N in place of one Mo atom 0.1 Å below the Mo/Si-terminated tetragonal MoSi2(110) surface, N relaxes off the site
functional: RPBE on rescaled rev-vdW-DF2 geometries
remark: the same calculation in rev-vdW-DF2 missed its lab check on pure metals; metastable, as the impurity lies over 1 eV lower away from the site
ΔE for host + NH₃(g) → host with N in place of one Mo + 3/2 H₂(g) + Mo(s): 2.60 eV
segregation energy relative to the equivalent site 4.6 Å below the surface (negative if this site is favored): -2.81 eV